With r2SCAN, we obtain for substitutional Be on the Ni site in amorphous Ni55W45 (arithmetic mean over sites) (remark: not checked against measurements; a learned potential made the glass; only 2 sites gave a value; sites were chosen for an easy hop of the host's atom) a binding energy to a neighbouring Ni vacancy (positive if they attract) of -0.06 eV and a barrier to hop into a neighbouring Ni vacancy of 1.07 eV.